Calculated properties

crystal	space group	theory	Pugh ratio (K/G)	longitudinal sound velocity [km s⁻¹]	sound velocity v_T (shear mode) [km s⁻¹]	Debye-averaged speed of sound [km s⁻¹]	Θ_D [K]	minimum lattice thermal conductivity [W/m-K]
Ba3Al2Bi4	C2/c, No. 15	r2SCAN+rVV10	2.65	2.68	1.34	1.50	133	0.26